We ran r²SCAN+rVV10 on rhombohedral Cu9S5 (space group R-3m, No. 166) and found that its average voltage vs. Li down to 0.05 V is 1.93 V, its lithium storage capacity with a lower cutoff voltage of 0.05 V is 366 mAh/g and its volumetric change when discharged against lithium to a 0.05 V cut-off is 62 %. We ran hybrid DFT (HSE06) on rhombohedral thallium indium selenide (TlInSe2) (space group R-3m, No. 166) and found that its calculated direct band gap is 1.09 eV. Experimentally, TlInSe2 (TlSe type, I4/mcm) has a smallest direct gap of 1.36 eV (single crystal, forbidden direct transition, extrapolated to zero pressure, optical absorption).